DFT results

| crystal | space group | system | theory | result |
|---|---|---|---|---|
| SnSi5 | P1 | Ge substituting for Si (site 8 of 10), 1 in 30 | HISS | calculated max. energy gap near EF 0.912 eV; calculated ε(lowest unoccupied) − ε(highest occupied) 0.912 eV |
| orthorhombic Sc₂S₃ | Fddd, orthorhombic | substitutional Sn impurity at the S site (site 1 of 2), 1/24 substitution | rMS-RPBEl | total spin moment per cell 1.999 Bohr magnetons; maximum atom-resolved spin moment 0.532 Bohr magnetons |
| orthorhombic ScHfZrAl₃ | Imm2, orthorhombic | - | PET-OMAD-S (machine-learned potential) | volume per atom 18.6 Å^3/atom |
| monoclinic Nb6C5 | C2/m | Ag substituting for Nb (site 2 of 2), 1 in 18 | DFT (r2SCAN) | a-axis length 5.515 angstrom; lattice constant b 9.523 angstrom; c 5.506 angstrom; relative variation of the volume per atom 1.132 % |
| (100) tetragonal RuAl₈ surface | I4/mmm, tetragonal | t_film = 12.6 Å | hybrid DFT (HSE06) | calculated band-gap energy 0.00 eV |
| monoclinic Mg₂TaN₃ | C2/m, monoclinic | - | HISS+SOC | calculated lowest direct band-gap energy E_dir 3.097 eV; hole conductivity effective mass (directional harmonic mean) 0.519 m_e |
| L12 TiAl₃ | - | - | WC | N(E) within ~0.4 eV of EF 0.574 states/eV per atom |
| rhombohedral Hf₂Ta₂C₃ | R3m, rhombohedral | neutral native Hf interstitial, periodic cell with 28 atoms | DFT (r2SCAN) | largest displacement magnitude among host-lattice atoms 0.280 angstrom |
| (001) orthorhombic PbS₂ surface | Pnnm, orthorhombic | t_film = 10.9 Å | MS2 | electron affinity 3.81 eV |
| SrCaAuAl | Amm2 | (010) surface, 6.5 Å film | DFT (r2SCAN) | specific surface energy 0.72 J/m^2 |
| triclinic ordered Mg₀.₂₅Cd₀.₇₅TiN₂ | P1, triclinic | - | DFT (r2SCAN) | electron band mass 1.48 m_e |
| trigonal Sc₆IrTe₂ | P31m, trigonal | substitutional Cl impurity at the Te site, 1/12 substitution | r²SCAN+SOC | N(E) within ~0.4 eV of EF 0.865 states/eV per atom |